Computed values

| crystal | case | theory | remark | result |
|---|---|---|---|---|
| HCO(ad) → CH(ad) + O(ad) on Co/Si-terminated CoSi(100) precovered with 13.7 × 10¹⁴ Si atoms/cm² | 1.17 nm² cell | rev-vdW-DF2 | this method missed its lab check on clean surfaces' barriers; the barrier may be far too high, as the path may not begin at the reactant's lowest pose | transition-state energy relative to the separately adsorbed products 2.52 eV |
| splitting of adsorbed H2 into 2 adsorbed hydrogen atoms on the rhodium (111) surface carrying 1.3 cyclopentadienyl groups per square nanometer | 1.57 nm² cell | optB88-vdW//rev-vdW-DF2 | the same calculation in rev-vdW-DF2 missed its lab check on clean surfaces' barriers | transition-state energy relative to the separately adsorbed products 0.61 eV; Ea,app (from the gas-phase reactant) -0.31 eV |
| bond scission CH3OH(a) → CH2OH(a) + H(a) on Mo(110) with an ethylbenzene adlayer of 1.7 molecules/nm² | 1.75 nm² cell, PhEt: ethylbenzene | RPBE//rev-vdW-DF2 | the search may have missed a lower arrangement of the layer | transition-state energy relative to the separately adsorbed products 1.20 eV |
| reaction HBr* → Br* + H* on Si-terminated C54-TiSi2(111) precovered with 8.8 Br per nm² | 1.36 nm² cell | optB88-vdW//rev-vdW-DF2 | the same calculation in rev-vdW-DF2 missed its lab check on clean surfaces' barriers; the surface itself rearranges; the layer has a lower arrangement that the search missed; the layer rearranges into a higher form than its reference, and a lower one may exist; the search may have missed a lower arrangement of the layer; may include a further rebuilding of the surface; the layer is metastable | transition-state energy relative to the separately adsorbed products 2.03 eV |
| the reaction HCOOH* → CHOH* + O* on Ru(0001) precovered with 1.3 PhEt per nm² | 1.59 nm² cell, PhEt: ethylbenzene | RPBE//rev-vdW-DF2 | an adsorbed state may be short-lived | transition-state energy relative to the separately adsorbed products 0.94 eV |
| reaction MoCl* → Mo* + Cl* on Si-terminated tetragonal MoSi2(112) precovered with 7.3 Si per nm² | 1.24 nm² cell | RPBE//rev-vdW-DF2 | the surface itself rearranges; the layer rearranges into a lower form than its reference; the saddle has no imaginary mode on a rigid slab; the layer rearranges into a higher form than its reference, and a lower one may exist; the search may have missed a lower arrangement of the layer; the products may have a lower form, or attract | transition-state energy relative to the separately adsorbed products 0.36 eV |
| splitting of surface-bound N2H4 into 2 surface-bound NH2 fragments on the (111) face of iridium already carrying 7.8 NH per square nanometer | 1.03 nm² cell | r2SCAN+rVV10//rev-vdW-DF2 | the same calculation in rev-vdW-DF2 missed its lab check on clean surfaces' barriers; the barrier may be too high, as the path starts above the reactants' lowest state; the layer rearranges into a higher form than its reference, and a lower one may exist | transition-state energy relative to the separately adsorbed products 1.37 eV; change in apparent activation energy relative to the clean surface, both measured from the gas phase 1.21 eV |
| reaction CHC* → CH* + C* on Al/Sc-terminated Al3Sc(111) precovered with 13.8 N per nm² | 1.16 nm² cell | RPBE//rev-vdW-DF2 | the surface itself rearranges; the layer rearranges into a higher form than its reference, and a lower one may exist; an adsorbed state may be short-lived; an adsorbed atom has sunk below the surface; the layer has a lower arrangement that the search missed; the barrier may be too high, as the path starts above the reactants' lowest state; counts from the reactant's rearranged layer; the top may be too high, as its layer is in a higher form than the reactant's; the layer is metastable | transition-state energy relative to the separately adsorbed products 2.58 eV |
| RuCl(CO)* → RuCl* + CO* on I-precovered, Al-terminated RuAl(100) (5.6 I/nm²) | 1.07 nm² cell | r2SCAN+rVV10//rev-vdW-DF2 | the same calculation in rev-vdW-DF2 missed its lab check on clean surfaces' barriers; the surface itself rearranges; the barrier may be too high, as the path starts above the reactants' lowest state; the saddle has no imaginary mode on a rigid slab | transition-state energy relative to the separately adsorbed products 0.88 eV |
| reaction HCl* + O* → OH* + Cl* on Al-terminated θ-CuAl2(001) precovered with 13.7 O per nm² | 1.46 nm² cell | rev-vdW-DF2 | this method missed its lab check on clean surfaces' barriers; the surface itself rearranges; the layer rearranges into a lower form than its reference; the layer has a lower arrangement that the search missed; the layer rearranges into a higher form than its reference, and a lower one may exist; may include a further rebuilding of the surface; the path may rise further; only an estimate, as no saddle converged | transition-state energy relative to the separately adsorbed products 2.58 eV |
| surface reaction SiH3Cl(a) → SiH2Cl(a) + H(a) on the Si termination of CoSi2(111) in the presence of 16.1 preadsorbed Si atoms per nm² | 1.12 nm² cell | RPBE//rev-vdW-DF2 | DFT didn't follow the whole path | transition-state energy relative to the separately adsorbed products 1.42 eV; Ea,app (from the gas-phase reactant) 0.85 eV |
| reaction Al(CH3)3* → Al(CH3)2* + CH3* on Al/Ni-terminated NiAl(110) precovered with 7.5 Cl per nm² | 0.94 nm² cell | r2SCAN+rVV10//rev-vdW-DF2 | the same calculation in rev-vdW-DF2 missed its lab check on clean surfaces' barriers; the layer rearranges into a higher form than its reference, and a lower one may exist | transition-state energy relative to the separately adsorbed products 1.32 eV |